r²SCAN+rVV10 predicts that sulvanite-type Cu3TaSe4 (space group P-43m) has a density of 6.45 g/cm³, an energy above competing phases of -67 meV/atom and a cohesive energy of 4.51 eV/atom.
r2SCAN predicts that TiV$_2$Mo$_3$B$_4$ (space group Amm2, No. 38) has a formation energy of -0.71 eV per atom.
r2SCAN predicts that BaPd$_3$Bi$_2$ (space group C2/m, No. 12) has a formation energy of -0.57 eV per atom.
r2SCAN predicts that the Heusler LiIrGa$_2$(331) surface has a work function of 4.06 eV.
r2SCAN gives RbZnCl3 (space group P21) a bulk modulus of 11 GPa.
r²SCAN+rVV10 gives LiSb2(PO4)3 (space group P21/c) a bulk modulus of 56 GPa.
r2SCAN predicts that BaMg$_9$Rh$_2$ (space group I4$_1$/amd, No. 141) has a surface energy of the lowest termination of the easiest face of 0.50 J/m² and a work function of the lowest termination of the easiest face of 2.13 eV.
r2SCAN gives SrAu$_{10}$Zn$_2$ (space group Fmmm, No. 69) a net magnetic moment of 0.00 μB per atom.
r2SCAN predicts that Ag in dilute solid solution in FeCo$_4$Ga (space group C2/m, No. 12) has a heat of solution of Ag of 1.17 eV, a heat of solution of Ag at saturation of 1.17 eV and a change of volume by one atom of Ag of 4.4 Å³.
r²SCAN+rVV10 gives the ErAgSn(20$\bar{2}$3) surface (space group P6$_3$mc, No. 186) a surface energy of 1.47 J/m².
r2SCAN gives Sc$_8$Co$_8$Ga$_{39}$ (space group I4/mmm, No. 139) (spin-restricted) a formation energy of -0.43 eV per atom.
r2SCAN predicts that Ta2Nb3C4P (space group R-3m) (no spin) has a density of 9.78 g/cm³, a cohesive energy of 7.53 eV/atom and a states at Fermi level of 0.418 per eV per atom.
r²SCAN+rVV10 gives Pb$_{27}$TiSn$_8$Te$_{36}$ (space group Pmm2, No. 25) a shear modulus of 25 GPa and a Young's modulus of 63 GPa.
r2SCAN gives delta-chromium a bulk modulus of 275 GPa. Experiment gives Cr (Im-3m) a bulk modulus of 160 GPa (298 K).
r2SCAN gives Fe$_3$Pt$_4$Ag (space group P4/mmm, No. 123) a formation energy of -0.27 eV per atom.
r2SCAN gives the (101) surface of Ta4GaB (space group P4/nbm) a surface energy of 2.92 J/m².
DD-r²SCANH predicts that RbErS$_2$ (space group R$\bar{3}$m, No. 166) (remark: 4f levels left out) has a calculated band gap of 3.99 eV.
r2SCAN predicts that interstitial B in Hf3Ge (space group P42/n) has a binding energy of one added B atom of 0.33 eV, a volume that one added B atom takes up of 6.0 Å³ and a change of the cell's net moment with one B atom added of 0.00 μB.
HSE06 predicts that Gd$_3$YO$_6$ (space group Ia$\bar{3}$, No. 206) has a calculated band gap of 5.31 eV.
r²SCAN+rVV10 predicts that BaSbSe$_2$F (space group P$\bar{1}$, No. 2) has a formation energy of -1.94 eV per atom.
r2SCAN predicts that AgMg$_2$InTe$_4$ (space group I$\bar{4}$2m, No. 121) has a bulk modulus of 39 GPa.
r2SCAN gives Hf$_6$C$_5$ (space group C2/m, No. 12) (spin-restricted) a formation energy of -1.04 eV per atom.
r²SCANh predicts that the neutral v$_\text{O}$ defect in CuCdVO$_4$ (space group Cmcm, No. 63) (O-rich chemical potentials) has a formation energy of 4.26 eV.
r2SCAN gives IrP3O9 (space group P-1) a depth of the self-trapped hole's level of 1.21 eV and a hole self-trapping energy of 0.546 eV.
r2SCAN gives Zr4Cu3 (space group I4/mmm) a formation energy of -0.12 eV per atom.
r²SCANh predicts that Ag$_8$Al$_7$MoO$_{16}$ (space group P$\bar{3}$m1, No. 164) has a formation energy of -2.05 eV per atom.
r2SCAN predicts that the Zr$_2$MnFe$_3$(01$\bar{1}$5) surface (space group R$\bar{3}$m, No. 166) has a surface energy of 2.26 J/m².
HSE06 predicts that BaCaMg$_2$P$_2$F$_2$ (space group P4/nmm, No. 129) has a calculated least direct gap of 2.30 eV and a calculated band gap with spin-orbit coupling of 2.27 eV.
r²SCAN+rVV10 predicts that CrUSe4 (space group P21/m) has a formation energy of -1.03 eV per atom.
r2SCAN predicts that the neutral V$_\text{Si}$ defect in Hf$_2$SiC (space group P6$_3$/mmc, No. 194) (Si-rich chemical potentials) has a formation energy of 2.07 eV.
HSE06 gives zinc-blende ZnPo a calculated least direct gap of 0.54 eV and a calculated band gap with spin-orbit coupling of 0.00 eV.
r2SCAN predicts that the (112) surface of MoBe12 (space group I4/mmm) has a surface energy of 2.55 J/m².